First-principles data

[DFT (LDA)] Si2Se3S (Fmm2) (remark: doubtful: it includes the strain energy of another functional's geometry): formation enthalpy = 0.1 eV atom⁻¹
[MACE-MPA-0 (machine-learned potential)] MgCd2Zn3O6 (P3m1): elastic constant C44 = 19.17 GPa, ν_VRH = 0.374, speed of sound (longitudinal, polycrystalline) = 5.157 km/s, polycrystalline shear wave velocity = 2.312 km/s, Debye temperature (elastic) = 323.7 K
[rVV10] CuAg3Br4Cl4 (C2/m) (remark: doubtful): net magnetic moment μ = 0.1 μ_B/atom
[DFT (LDA)] Cu3AsS4 (P-43m), at p = 0.5 GPa (remark: without LO-TO splitting): top zone-centre optical mode = 352 cm-1
[DFT (r2SCAN)] Ca3GaO (Pm-3m), +1.6% (001) biaxial strain: longest center-to-vertex distance in the Ga coordination polyhedron = 3.430 Å
[hybrid DFT (HSE06)] Mn5Ge (P-3m1): formation enthalpy = 0.1 eV atom⁻¹
[SG4] alpha-tantalum hemicarbide (P-3m1): electronic density of states near the Fermi level (within about 0.2 eV) = 0.234 states/eV per atom, mean carrier speed at the Fermi energy = 4.529 10⁵ m/s, ħω_p (directional average) = 3.591 eV, basal-plane Drude plasma energy ħω_p = 3.453 eV, c-axis unscreened plasma energy = 3.854 eV, bulk resistivity × MFP, directional mean = 22.87 10⁻¹⁶ Ω m²
[hybrid DFT (HSE06)] Zr2PdAl3 (R-3m), +1.5% [1-100] uniaxial strain: softest optical mode frequency at q = 0 (negative if unstable) = 114.4 cm-1
[DFT-PBEsol] La4PAsSb2 (P2/m), +1% strain along [001], no Poisson relaxation: softest optical mode frequency at q = 0 (negative if unstable) = 68.15 cm-1
[DFT-PBEsol] Ti3RuCoCu (P4mm): calculated energy band gap = 0.0 eV
[DFT (r2SCAN)] Co2NiAl3 (C2/m), -1.5% (001) biaxial strain: electronic density of states near the Fermi level (within about 0.2 eV) = 0.396 states/eV per atom, ΔE vs. the undeformed cell = 4.701 meV atom⁻¹, average in-plane normal stress (+ tensile, − compressive) = -4.333 GPa
[HSE12] MgPtSi (F-43m): electronic density of states near the Fermi level (within about 0.2 eV) = 0.352 states/eV per atom, mean carrier speed at the Fermi energy = 11.17 10⁵ m/s, VRH shear modulus G = 29.49 GPa, Hill Young's modulus E_H = 81.92 GPa, elastic constant C11 = 164.3 GPa, elastic constant C12 = 102.2 GPa